First-principles data

We ran r2SCAN on RbAuI3(010) (C2/m) (11.8 Å film) and found that its electron affinity χ is 5.14 eV.

We ran LDA on RbScO2(11-20) (R-3m) (4.8 Å film) and found that its electron affinity χ is 1.64 eV.

We ran r2SCAN on the (11-20) surface of wurtzite AlP (P63mc) (9.7 Å film) and found that its electron affinity χ is 3.74 eV.

When ordered In0.8Ga0.2Sb(100) (I-4m2) (9.3 Å film) is calculated with HSE06, the electron affinity χ is 3.69 eV.

We ran r2SCAN on a (110)-oriented film of AlAs (about 8 Å thick, with Sb for the outermost As) and found that its electron affinity χ is 4.22 eV.

When a freestanding sheet of ordered Mo0.5W0.5S2 (C2/m) (2 layers) is calculated with PBE+D3(BJ), the electron affinity χ is 4.12 eV.

We ran PBE on P_Se in a sheet of ordered AlSe0.5S0.5 (1 in 9) and found that its electron affinity χ is 5.18 eV.

We ran PBEsol+D3 on ordered Mg0.5Zn0.5O(11-20) (P3m1) (9.9 Å film) and found that its electron affinity χ is 3.45 eV.

We ran r2SCAN on a sheet of Sn3PbS2Se2 (remark: doubtful) and found that its electron affinity χ is 2.81 eV.

When ordered Mg0.5Zn0.5Se(11-20) (R3m) (4.1 Å film) is calculated with PBEsol+D3, the electron affinity χ is 3.13 eV.

When the (110) surface of ScInN2 (P4/mmm) (11.4 Å film) is calculated with PBEsol, the electron affinity χ is 3.80 eV.

We ran PBE+D3 on a freestanding sheet of ordered Sb2S1.5Se1.5 (P2/m) (1 layer) and found that its electron affinity χ is 4.95 eV.